Computed values

- underdense amorphous InGaZnO4 of density 5.24 g/cm³, O atom (bonded to 2 In, 1 Ga and 1 Zn; 3.73 Å from the defect) at an O vacancy holding two H (charge +2; as one H on metal and a hydroxyl; the missing O was bonded to 2 Ga and 2 Zn; nearest metals Ga at 1.8 Å, Ga at 1.9 Å, Zn at 2.6 Å, Zn at 3.4 Å and Zn at 3.6 Å): LAK on r²SCAN geometries (remark: such values missed their lab check; a learned potential made the glass; includes a lasting rearrangement of the glass) ¹⁷O quadrupolar coupling constant C_Q -1.79 MHz